According to r2SCAN + Landauer transport, Si at the Σ9 symmetric tilt GB in bcc W with boundary plane (114) and tilt axis [11̄0] (substituting for W, 2.35 solute atoms per nm²) (remark: this method missed its lab check on pure metals' clean boundaries; may not be converged; the boundary changed form in its last relaxation) has a ΔRA relative to the clean boundary of 0.1 fΩ m², a Sharvin-corrected specific resistance of 1.42 fΩ m², an average electron reflection coefficient of 55.3 % and a specific Landauer conductance (per unit area) of 0.3892 ×10¹⁵ S/m². According to LAK + Landauer transport, nitrogen at the Σ7 (111) twist grain boundary in fcc Cu (interstitial, 2.58 solute atoms per nm²) (remark: the same calculation in r2SCAN missed its lab check on pure metals' clean boundaries; may not be converged) has a ΔRA relative to the clean boundary of 0.429 fΩ m², a Sharvin-corrected specific resistance of 0.533 fΩ m², an average electron reflection coefficient of 37.3 % and a specific Landauer conductance (per unit area) of 0.6990 ×10¹⁵ S/m². According to PBEsol with spin–orbit coupling + Landauer transport, magnesium at a Σ7 (321)[1̄11] symmetrical tilt grain boundary in face-centered cubic iridium (substituting for Ir, 1.21 solute atoms per nm²) (remark: the same calculation in r2SCAN missed its lab check on pure metals' clean boundaries; may not be converged) has a ΔRA relative to the clean boundary of 0.041 fΩ m², a Sharvin-corrected specific resistance of 0.784 fΩ m², an average electron reflection coefficient of 60.0 % and a specific Landauer conductance (per unit area) of 0.7651 ×10¹⁵ S/m². According to r2SCAN + Landauer transport, copper at a Σ3 (112)[11̄0] symmetrical tilt grain boundary in face-centered cubic aluminum (substituting for Al, 2.56 solute atoms per nm²) (remark: this method missed its lab check on pure metals' clean boundaries; the solute changed the boundary's structure; may not be converged) has a ΔRA relative to the clean boundary of 0 fΩ m², a Sharvin-corrected specific resistance of 0.339 fΩ m², an average electron reflection coefficient of 32.4 % and a specific Landauer conductance (per unit area) of 0.9562 ×10¹⁵ S/m². At the r2SCAN + Landauer transport level, interstitial C at the (101) twin boundary in C54 TiSi2 (1.24 solute atoms per nm², with a the shortest axis and c the longest) (remark: this method missed its lab check on pure metals' clean boundaries; may not be converged) shows a ΔRA relative to the clean boundary of 0.195 fΩ m², a Sharvin-corrected specific resistance of 1.18 fΩ m², an average electron reflection coefficient of 43.1 % and a specific Landauer conductance (per unit area) of 0.3662 ×10¹⁵ S/m².